Crystal, Space group, Theory, Absorption of a small sphere in water (400 to 700 nm) [μm²/μm³], Absorption of a small sphere in water (700 to 1350 nm) [μm²/μm³]
Nb6 S8 Sn1, P-3, DFT-r2SCAN, 13, 5.0